DFT results

Compound, Symmetry, Case, Functional, Result
Hf3 S4 Se2, "P-3m1, #164", -, r2SCAN+rVV10, computed minimum direct energy gap 1.261 eV
Bi2 O1 Sr4, "I4/mmm, #139", -, PBE, V/N 32.3 Å^3/atom
ordered In₀.₈Ga₀.₂P₀.₂As₀.₈, "I4mm, #107", -, PBE, a 3.992 Å; unit-cell edge length c 28.29 Å; ρ_calc 6.334 g/cm^3; mean NN distance 2.742 Å; shortest As–neighbor distance in the first coordination shell 2.699 Å; longest center-to-vertex distance in the As coordination polyhedron 3.016 Å
Co4GeSi3, P21, +2.4% uniaxial strain along [010], r2SCAN, longest center-to-vertex distance in the Co coordination polyhedron 2.437 Å; mean ε_trans -0.826 %